DFT results

According to r²SCAN with HSE06 band edges, Si on N's site in 4H-AlN (P63mc) (site 2a at 0 0 0.31) (remark: further charges may be stable) has a (2+/3+) charge transition level above the VBM of 1.35 eV, a (2+/3+) charge transition level below the CBM of 3.96 eV, a (+/2+) charge transition level above the VBM of 2.04 eV, a (+/2+) charge transition level below the CBM of 3.26 eV, a (0/+) charge transition level above the VBM of 2.04 eV and a donor ionization energy (0/+) of 3.26 eV.
At the r²SCAN+U level, the (111) surface of Ni2FeO2(BO3) (Pbam) (ending in FeO (out of FeO2B) over O, OB (out of FeO2B) and Ni2O4) shows a local magnetic moment of the topmost Fe atoms of 3.57 Bohr magnetons and a local magnetic moment of the topmost Ni atoms of 1.59 Bohr magnetons.
According to r²SCAN, a (111)-oriented surface of cubic BaF2 (top layer F, then Ba) has an occupied surface-state energy relative to the VBM of 0.27 eV and a mean tensile surface stress (τ11 + τ22)/2 of 0.8 N/m.
According to r²SCAN, the (1-10) surface of Lu3CuO6 (P-1) (ending in O over O and O, from the bulk band edges) has an ionization potential of 6.17 eV.
According to r²SCAN+rVV10 with HSE06 band edges, Ba vacancy in BaTb2S4 (Pnma) (in the growth that favours it most) has a formation energy at the VBM for charge state +2 of 1.70 eV, a formation energy at the VBM for charge state +1 of 2.88 eV, a formation energy at the VBM for charge state 0 of 2.40 eV and a formation energy at the VBM for charge state -2 of 3.60 eV.
At the r²SCAN with HSE06 band edges level, an Al-on-Si substitution in chalcopyrite BeSiN2 (in the growth regime where the defect forms most readily) (remark: further charges may be stable) shows an energy of defect formation with the Fermi level at the gap centre of 1.24 eV.
According to r²SCAN+rVV10 with HSE06 band edges, a Sb-on-Ge substitution in Cu2CdGeTe2Se2 (C2, #5) (in the growth regime where the defect forms most readily) has an energy of defect formation with the Fermi level at the gap centre of 1.00 eV.
At the r²SCAN+rVV10 with HSE06 band edges level, a Mg-on-In antisite defect in AgMg2InTe4 (I-42m, #121) shows an acceptor ionization energy (-/0) of 0.15 eV and a (-/0) charge transition level below the CBM of 1.91 eV.
At the r²SCAN+rVV10 level, the neutral Nd vacancy in Nd2BC (C2/m, #12) (Wyckoff position 4i (0.06, 0, 0.36), Nd-rich limit) shows a formation energy without structural relaxation of 3.71 eV.
According to DD-RSH-CAM, O vacancy in In6TeO12 (R-3) (site 18f at 0.02 0.22 0.4) (remark: further charges may be stable) has a (0/2+) charge transition level above the VBM of 3.59 eV and a (0/2+) charge transition level below the CBM of 0.35 eV.
At the r²SCAN+rVV10 level, LaYGeCl2 (P3m1, #156) shows a relaxation strain of the exfoliated layer of -0.6 %, a bulk interlayer spacing of 9.03 Å and a shortest interlayer contact distance d_min of 3.59 Å.
According to r²SCAN, a (010)-oriented surface of Pb2ZrTiO6 (Cm, #8) (top layer a half layer of O, then Pb2ZrTiO2) has a specific surface energy of 1.11 J m-2.
According to r²SCAN+U, a randomly substituted solid solution of Ni0.625Cu0.375O (Fm-3m, #225) has a cell volume per atom of 9.3 Å3/atom.
According to r²SCAN with HSE06 band edges, Ba on Au's site in BaAu2O4 (I41/a) has an unpaired-spin count for q = 0 of 1 and an unpaired-spin count for q = -1 of 0.00.
According to r²SCAN, a (2-10)-oriented surface of Li2CuW2O8 (P-1, #2) (top layer O (out of CuO4), then LiO2, W, CuO3 (out of CuO4) and W) has a local magnetic moment of the topmost Cu atoms of 0.65 Bohr magnetons.
According to RPA+ on r²SCAN's orbitals, F_i diffusion in zinc-blende ZnS (singly negative) (remark: this method missed its lab check) has a 3D migration barrier of 1.33 eV.